Computed values

Q: What does vdW-DF2 give for a Ti-for-Cu substitution in chalcopyrite copper aluminum diselenide (I-42d, tetragonal) (1/10 substitution) (remark: doubtful: it includes the strain energy of another functional's geometry)?
A: The energy of substitution is 0.84 eV.